Computed values

## intermetallic Nb₄MnFe₅Al₂ [Amm2]
MS1 results
remark: doubtful: it includes the strain energy of another functional's geometry
E_mix (ref. Nb₂Mn₃Al and Nb₂Fe₃Al, both P63/mmc): -17.11 meV/atom